Simulation summary

## interstitial Na in amorphous HfAl$_2$O$_5$, q = +1, mean over supercells
RPA on r2SCAN's orbitals results
remark: not checked against measurements; a learned potential made the glass; a lower path may be missing; from 1 of 2 cells
change from r2SCAN in the barrier to migrate 10 Å from its lowest site: 0.08 eV

## an extra Li atom in amorphous HfAl2O5, charge +1, mean over cells
RPA on r2SCAN's orbitals results
remark: not checked against measurements; a learned potential made the glass; from 1 of 2 cells
change from r2SCAN in the barrier to migrate 10 Å from its lowest site: 0.12 eV